{"compound": "MgTi4Zn5", "space_group": "P4/mmm", "method": "r2SCAN", "remark": "metallic, and in good metals electrons carry most of the heat", "Pugh's ductility index (B/G)": 1.62, "speed of longitudinal sound waves [km s⁻¹]": 5.66, "transverse sound velocity [km s⁻¹]": 3.29, "vm [km s⁻¹]": 3.65, "TD [K]": 435, "κ_min [W m⁻¹ K⁻¹]": 1.1}
{"compound": "BaSb2As", "space_group": "C2/m", "method": "r²SCAN+rVV10", "44 component of the elastic stiffness tensor in Voigt notation [GPa]": 15.9, "55 component of the elastic stiffness tensor in Voigt notation [GPa]": 25.4, "66 component of the elastic stiffness tensor in Voigt notation [GPa]": 28.0, "15 component of the elastic stiffness tensor in Voigt notation [GPa]": 1.5, "25 component of the elastic stiffness tensor in Voigt notation [GPa]": -4.1, "35 component of the elastic stiffness tensor in Voigt notation [GPa]": 4.0}
{"compound": "V5Cr4Co", "space_group": "P4/mmm", "method": "r2SCAN", "V/N [A^3/atom]": 12}
{"compound": "LiTlPbCl6", "space_group": "P-31c", "method": "r²SCAN+rVV10", "mean Bader atomic volume of lithium [Å3]": 3.6, "mean Bader atomic volume of thallium [Å3]": 17.6, "mean Bader atomic volume of lead [Å3]": 24.3, "mean Bader atomic volume of chlorine [Å3]": 31.2}
{"compound": "Ba6Zn6HfS14", "space_group": "I4/mcm", "method": "r2SCAN", "calculated band gap [eV]": 2.4}
{"compound": "LaNbIr2Al", "space_group": "I-4m2", "method": "r2SCAN", "ε2^inter(0.5 eV)": 62, "ε2^inter(0.75 eV)": 43, "ε2^inter(1 eV)": 32, "ε2^inter(1.25 eV)": 22, "ε2^inter(1.5 eV)": 19, "ε2^inter(2 eV)": 16}
{"compound": "Mn2PtZn", "space_group": "F-43m", "method": "r2SCAN", "μ0M [T]": 0.049, "Fermi-level spin polarization [%]": 15}
{"compound": "CuNi4S8", "space_group": "F-43m", "method": "r2SCAN", "reflectivity (450 nm) [%]": 46, "reflectivity (550 nm) [%]": 51, "reflectivity (633 nm) [%]": 51, "reflectivity (650 nm) [%]": 52}
{"compound": "MgFePd4Ga2", "space_group": "P4/mmm", "method": "r2SCAN", "modulus of rigidity [GPa]": 28.4, "E-modulus [GPa]": 80.3, "Poisson's coefficient ν": 0.41, "density ρ [g/cm³]": 9.22, "bulk modulus [GPa]": 149, "universal anisotropy index (5G_V/GR + KV/KR − 6)": 12}
{"compound": "Pd2TiTe3", "space_group": "P21/m", "method": "r²SCAN+rVV10", "absorption cross section per particle volume (C_abs/V) for a small sphere immersed in water, 400 to 700 nm [μm²/μm³]": 15, "absorption cross section per particle volume (C_abs/V) for a small sphere immersed in water, 700 to 1350 nm [μm²/μm³]": 7.8}
{"compound": "γ-Na2B4O7", "space_group": "P-1", "method": "r²SCAN shifted to the HSE06 gap", "direct absorption edge (α = 1 μm⁻¹) [eV]": 7.62, "calculated absorption onset relative to the band gap [eV]": 0.82, "direct absorption edge (α = 10 μm⁻¹) [eV]": 8.31, "direct absorption coefficient at 589 nm [per μm]": 0.00, "ideal solar conversion efficiency of a 0.5 micron thick PV cell without phonon-assisted absorption [%]": 0.0}
{"compound": "MnFe3Pd12", "space_group": "P4/mmm", "method": "r2SCAN", "NN Fe–Pd separation [Å]": 2.69, "shortest Pd–Pd bond length [Å]": 2.72, "NN Mn–Pd separation [Å]": 2.74}
{"compound": "Sr2Pd3AgSn4", "space_group": "P-4m2", "method": "r2SCAN", "n(Pd 4d) per atom summed over filled states": 9.4, "EF-referenced center of mass of the occupied Pd 4d partial DOS [eV]": -3.23, "n(Ag 4d) per atom summed over filled states": 9.8, "EF-referenced center of mass of the occupied Ag 4d partial DOS [eV]": -5.30, "n(Sn 5s) per atom summed over filled states": 1.5, "EF-referenced center of mass of the occupied Sn 5s partial DOS [eV]": -7.47}
{"compound": "Ca2Ni3RuAs4", "space_group": "P-4m2", "method": "HSE06", "calculated band gap [eV]": 0.0}
{"compound": "MgIr4Al3", "space_group": "P4/mmm", "method": "r2SCAN", "NN Ir–Al separation [Å]": 2.58, "NN Mg–Ir separation [Å]": 2.63}
{"compound": "Ca3Ce2ThAs6", "space_group": "C2/m", "method": "r²SCAN+SOC", "valence-band split-off energy [eV]": 0.089, "valence-band spin splitting Δv [meV]": 0.00, "linear-in-k valence-band spin-splitting parameter [eV Å]": 0.00, "conduction-band spin splitting [meV]": 0.00, "linear spin-splitting coefficient of the conduction band [eV Å]": 0.00}
{"compound": "VMn4Zn10", "space_group": "C2/m", "method": "r2SCAN", "V/N [A^3/atom]": 14}
{"compound": "Nd2CuGe2O8", "space_group": "Cm", "method": "r²SCAN shifted to the HSE06 gap", "refractive index at 589 nm in a direction 47° from the a axis": 1.83, "n(589 nm) at 17° from c": 1.90, "refractive index along the b axis at 589 nm": 1.93}
{"compound": "La2Ir4Ge3Sb", "space_group": "P-4m2", "method": "r2SCAN", "reflectivity (450 nm) [%]": 42, "reflectivity (550 nm) [%]": 48, "reflectivity (633 nm) [%]": 48, "reflectivity (650 nm) [%]": 48}
{"compound": "C14H12CdN4O5S2", "space_group": "C2/c", "method": "r²SCAN+rVV10", "11 component of the elastic stiffness tensor in Voigt notation [GPa]": 34.2, "12 component of the elastic stiffness tensor in Voigt notation [GPa]": 18.9, "13 component of the elastic stiffness tensor in Voigt notation [GPa]": 17.4, "22 component of the elastic stiffness tensor in Voigt notation [GPa]": 36.1, "23 component of the elastic stiffness tensor in Voigt notation [GPa]": 11.9, "33 component of the elastic stiffness tensor in Voigt notation [GPa]": 21.2}
{"compound": "VSb3(PO4)6", "space_group": "P1", "method": "r²SCAN+U", "Pugh's ductility index (B/G)": 1.37, "speed of longitudinal sound waves [km s⁻¹]": 6.03, "transverse sound velocity [km s⁻¹]": 3.66, "vm [km s⁻¹]": 4.05, "TD [K]": 511, "κ_min [W m⁻¹ K⁻¹]": 1.3}
{"compound": "Cu5(SeO3)4Cl2", "space_group": "P2_1/c", "method": "r²SCAN+U", "mean Bader effective charge QB of Cu [e]": 1.23, "mean Bader effective charge QB of Se [e]": 2.09, "mean Bader effective charge QB of Cl [e]": -0.57, "mean Bader effective charge QB of O [e]": -1.12}
{"compound": "KGdMo2O8", "space_group": "P-1", "method": "r2SCAN", "spacing between the uppermost valence band and the next one of like spin [eV]": 0.00}
{"compound": "CaLa2CoSn", "space_group": "P4/mmm", "method": "r2SCAN", "V/N [A^3/atom]": 29}
{"compound": "TlCeS2", "space_group": "R-3m", "method": "r²SCAN+rVV10", "m* of holes parallel to the (001) plane [m_e]": 22}
{"compound": "FrBa2Zn2F9", "space_group": "R3m", "method": "HSE06", "calculated direct gap Eg^dir [eV]": 7.17, "calculated band gap including spin-orbit coupling [eV]": 6.55, "calculated smallest same-k valence-to-conduction gap with SOC [eV]": 6.55}
{"compound": "Ba2Ta6O15(SeO3)2", "space_group": "C2/m", "method": "r²SCAN shifted to the HSE06 gap", "n∞": 2.00, "ion-clamped dielectric constant": 4.01, "refractive index at 589 nm": 2.05, "long-wavelength birefringence": 0.092, "refractive-index anisotropy at 589 nm": 0.103, "V-number": 30}
{"compound": "Ni2ScTe3", "space_group": "P2_1/m", "method": "r²SCAN+rVV10", "nickel 3d density of states at the Fermi energy per eV per nickel atom": 0.99, "scandium 3d density of states at the Fermi energy per eV per scandium atom": 0.40, "tellurium 5s density of states at the Fermi energy per eV per tellurium atom": 0.012, "tellurium 5p density of states at the Fermi energy per eV per tellurium atom": 0.47}
{"compound": "La2Cu3AuGa4", "space_group": "P-4m2", "method": "r2SCAN", "unscreened free-electron (Drude) plasma energy [eV]": 4.91, "smallest principal Drude plasma energy ħω_p [eV]": 4.24, "energy of the lowest plasmon mode [eV]": 13.03, "localised surface plasmon Q factor (−ε1/ε2) for 633 nm light": 0.36, "total solar absorptance of an opaque surface [%]": 37, "visible transmittance T_vis at a film thickness of 10 nm [%]": 31}
{"compound": "Zr3NiRh2Ga3", "space_group": "P-62m", "method": "r2SCAN", "ε2^inter(3 eV)": 16, "ε2^inter(5 eV)": 12}
{"compound": "Bi4SiSe7", "space_group": "P-3m1", "method": "r²SCAN+rVV10", "mean Bader effective charge QB of Bi [e]": 1.08, "mean Bader effective charge QB of Si [e]": 0.78, "mean Bader effective charge QB of Se [e]": -0.73}
{"compound": "TiTa3Nb2", "space_group": "Cmmm", "method": "r2SCAN", "Nb quadrupolar coupling magnitude [MHz]": 14.9, "highest NQR transition frequency for Nb [MHz]": 2.46}